C15H15BrO3 (space group P21)
functional: r2SCAN+rVV10
distance to the next valence band: 0.00 eV